DFT results

| Crystal | Symmetry | Case | Theory | Remark | Result |
|---|---|---|---|---|---|
| S₆Ta₃Tl₂ | R32 | - | r2SCAN+rVV10 | - | crystal density 8.08 g cm⁻³; formation energy ΔEcp relative to the most competing phases -13 meV/atom; cohesive energy per atom 5.50 eV atom⁻¹; density of states at the Fermi level 0.24 per eV per atom |
| Pt2Al3Si | Pn-3m | - | r2SCAN+rVV10 | - | spectral width of the transparent region above the lowest plasmon frequency 0.00 eV; photon-energy span of the hyperbolic band 0.00 eV; CIE 1976 a,b chroma 48; lightness L* 88; a* (CIE 1976 L*a*b*) -7; b* 48 |
| AlPPt₂ | Pmn2₁ | - | r2SCAN meta-GGA | - | E_f -0.72 eV atom⁻¹ |
| Ca2Pd | Pnma | - | r2SCAN meta-GGA | - | crystal density 3.36 g cm⁻³; formation energy ΔEcp relative to the most competing phases 38 meV/atom; cohesive energy per atom 3.26 eV atom⁻¹; density of states at the Fermi level 0.58 per eV per atom |
| RbBr5 | P63/mmc | - | r2SCAN+rVV10 | - | crystal density 3.64 g cm⁻³; formation energy ΔEcp relative to the most competing phases 75 meV/atom; cohesive energy per atom 2.01 eV atom⁻¹ |
| Na₄O₃Sn | Cc | - | r2SCAN meta-GGA | - | ε∞ 3.49; wavenumber of the softest optical phonon 82 cm⁻¹; ω_max(Γ) with LO–TO splitting 611 cm⁻¹; frequency ω for in-phase motion of sodium and its periodic copies 207 cm⁻¹ |
| O₅PTa | Cc | - | HSE06 hybrid DFT | - | computed Eg^dir 5.37 eV; crystal density 5.33 g cm⁻³ |
| Te₃Zr | P2₁/m | element: Te | r2SCAN, initial state alone | - | average tellurium 3d5/2 XPS binding energy (initial-state estimate) 571.74 eV; maximum Te 3d5/2 BE difference between sites (initial-state estimate) 0.39 eV |
| Na3TaS4 | P-421c | - | HSE06 hybrid DFT | - | computed band-gap energy 3.15 eV |
| HfSSe₂ | P2₁/m | - | r2SCAN+D4 | - | volume 22.6 Å³/atom |
| CsHg₄Y | P6/mmm | - | r2SCAN meta-GGA | - | volume 31.7 Å³/atom |
| O₃PbPt | R-3 | - | r2SCAN meta-GGA | - | volume 16.6 Å³/atom |
| La3Si2O8Cl | C2/c | - | r2SCAN meta-GGA | - | frequency of the highest optical mode at q = 0 neglecting LO–TO splitting 1017 cm⁻¹; dominant Raman peak position (700–1400 cm⁻¹ window) 833 cm⁻¹; Raman efficiency of the most intense line between 700 and 1400 cm⁻¹ 33.1 10⁻⁹ per cm and steradian; differential Raman cross-section per unit volume summed over all non-LO lines between 700 and 1400 cm⁻¹ 58.6 10⁻⁹ per cm and steradian; area of the most intense Raman band in the 700–1400 cm⁻¹ range as a percentage of the full-spectrum area 14 % |
| LuO₃Ti | Pnma | - | r2SCAN+U | - | r2SCAN+U lattice heat capacity per unit volume at 298 K in the harmonic approximation 2.89 MJ/(m³·K) |
| CdO₉Sr₃Zn₅ | Cc | - | r2SCAN meta-GGA | without LO-TO splitting | ω_max(Γ) 574 cm⁻¹ |
| δ-AlF₆K₃ | - | - | HSE06 hybrid DFT | - | computed band-gap energy 8.71 eV |